Formula; Method; Remark; Dielectric layer mass density [g/cm³]; Insulator ε∞
a-AlSmO₃ on GaN; r²SCAN; a learned potential made the glass; 5.323; 3.332